DFT results

FeNi2Te4 (iron nickel telluride) [C2/m, No. 12], at 10 GPa by N12 (remark: doubtful: the average over energy may be far from the value at the Fermi level itself, and can even change the other way) => density of states within about 0.2 eV of the Fermi energy 0.709 states/eV per atom
BaCu2P2 (barium copper phosphide) [I4/mmm, No. 139] by MS1 => density of states within about 0.2 eV of the Fermi energy 0.496 states/eV per atom
ordered MgS0.5Se0.5 [R-3m, No. 166], at 2.5 GPa by mBJ => calculated bandgap 3.1 eV
VIr2Rh intermetallic [P4/mmm, No. 123] by PET-OMAD-S (machine-learned potential) => G_Hill 197.5 GPa, VRH-averaged elastic modulus E 485.9 GPa, elastic modulus C11 500.3 GPa, elastic modulus C12 202.6 GPa, elastic modulus C13 203.0 GPa, elastic modulus C33 483.8 GPa
Al3B2As5 [R3m], -2.4% biaxial strain in the (10-10) plane by HSE => lowest optical phonon frequency at Γ (imaginary shown as negative) 49.21 cm⁻¹
HfNAt [Pmmn, No. 59] by r²SCAN+D3(BJ) => length of lattice vector a 3.754 Å, b 4.100 Å, c-axis lattice parameter 9.695 Å, ρ 8.957 g/cm³, ⟨dNN⟩ 2.430 Å, At–neighbour distance averaged over the 2 closest atoms 3.031 Å
CaAgSeI [R-3m], on the lattice of CaAgTeI by r²SCAN+D3(BJ) => calculated smallest direct gap 1.891 eV
NbTa2W3 intermetallic [P-3m1, No. 164] by SCAN+rVV10 => calculated bandgap 0.0 eV
AlZn2SbSO5 [P1, No. 1] by GGA-PBEsol => formation energy from the elements -1.5 eV per atom
MgIn2ZnF6 (magnesium indium zinc fluoride) [Fm-3m, No. 225] by HSE => hole eff. mass (directional harmonic avg.) 1.374 mₑ
V3Ag intermetallic [Pm-3n, No. 223] by MACE-MPA-0 (machine-learned potential) (remark: without LO-TO splitting) => highest Γ-point phonon frequency 176 cm⁻¹
eta-Mn3N2 [I4/mmm], -1.5% biaxial strain in the (001) plane by r²SCAN => calculated bandgap 0.0 eV